Q: What does PBEsol give for WIr2Ni [I4/mmm]?
A: The C13 is 270.5 GPa, the C33 is 515.6 GPa, the C44 is 193.9 GPa, the Poisson's ratio (Voigt–Reuss–Hill average) is 0.294, the v_L (polycrystal) is 5.407 km/s and the polycrystalline transverse sound velocity is 2.918 km/s.

Q: What does PBEsol give for ScZn2In [P4/mmm]?
A: The C13 is 60.89 GPa, the C33 is 116.8 GPa, the C44 is 56.53 GPa, the Drude ħω_p (rms average over x, y and z) is 6.032 eV, the Drude ħω_p (ab-plane component) is 5.766 eV and the Drude ħω_p (c-axis component) is 6.531 eV.

Task: estimate the PBEsol result for Zn8Se5Te3 [P3m1].
Answer: C13 33.39 GPa, C33 113.2 GPa, C44 21.36 GPa, Poisson's ratio (Voigt–Reuss–Hill average) 0.305, v_L (polycrystal) 4.086 km/s and polycrystalline transverse sound velocity 2.163 km/s

Q: What does PBEsol give for HfAu3 [I4/mmm]?
A: The C13 is 165.8 GPa, the C33 is 207.5 GPa, the C44 is 86.04 GPa, the Drude ħω_p (rms average over x, y and z) is 5.457 eV, the Drude ħω_p (ab-plane component) is 5.838 eV and the Drude ħω_p (c-axis component) is 4.601 eV.

Q: What does SOGGA give for VRuNi2 [P4/mmm]?
A: The C13 is 196.0 GPa, the C33 is 405.6 GPa, the C44 is 187.5 GPa, the Poisson's ratio (Voigt–Reuss–Hill average) is 0.287, the v_L (polycrystal) is 6.787 km/s and the polycrystalline transverse sound velocity is 3.709 km/s.

Q: What does PBEsol give for Ga3Al3B2P8 [R3m]?
A: The C13 is 50.46 GPa, the C33 is 216.9 GPa, the C44 is 48.29 GPa, the Poisson's ratio (Voigt–Reuss–Hill average) is 0.258, the empirical-model Hv is 8.319 GPa and the v_L (polycrystal) is 7.254 km/s.

Q: What does PBEsol give for Rb2SrCdAs2 [P-4m2]?
A: The C13 is 14.23 GPa, the C33 is 37.13 GPa, the C44 is 8.77 GPa, the Poisson's ratio (Voigt–Reuss–Hill average) is 0.275, the v_L (polycrystal) is 3.057 km/s and the polycrystalline transverse sound velocity is 1.702 km/s.

Q: What does PBEsol give for KBa2TlI6 [R3]?
A: The C13 is 11.06 GPa, the C33 is 12.52 GPa, the C44 is 3.43 GPa, the Poisson's ratio (Voigt–Reuss–Hill average) is 0.403, the v_L (polycrystal) is 1.968 km/s and the polycrystalline transverse sound velocity is 0.794 km/s.

Task: estimate the HSE06 result for LaPdAuZn [R3m].
Answer: C13 58.33 GPa, C33 109.1 GPa, C44 26.96 GPa, Poisson's ratio (Voigt–Reuss–Hill average) 0.337, v_L (polycrystal) 3.537 km/s and polycrystalline transverse sound velocity 1.754 km/s

Task: estimate the r2SCAN result for B5N4Sb [I-4].
Answer: C13 125.8 GPa, C33 497.8 GPa, C44 227.9 GPa, Poisson's ratio (Voigt–Reuss–Hill average) 0.170, empirical-model Hv 28.34 GPa and v_L (polycrystal) 9.922 km/s

Task: estimate the HSE06 result for AuRhCu2 [P4/mmm] (remark: doubtful: it relaxed to a cell whose proportions differ from the given one's by over 8%).
Answer: C13 160.5 GPa, C33 185.1 GPa, C44 101.6 GPa, Poisson's ratio (Voigt–Reuss–Hill average) 0.372, v_L (polycrystal) 4.224 km/s and polycrystalline transverse sound velocity 1.906 km/s

Q: What does PBEsol give for CoCrF6 [R-3] (remark: not the ground state)?
A: The C13 is 26.31 GPa, the C33 is 102.6 GPa, the C44 is 53.59 GPa, the maximum local spin moment is 2.768 μB, the Poisson's ratio (Voigt–Reuss–Hill average) is 0.071 and the v_L (polycrystal) is 4.448 km/s.